crystal & symmetry & method & remark & ΔH_mix relative to TiS2 (P42/mnm) and VS2 (P42/mnm) [meV per atom] \\
\hline
orthorhombic VTi3S8 & Immm & MS-PBEl & doubtful: it includes the strain energy of another functional's geometry & 0.662 \\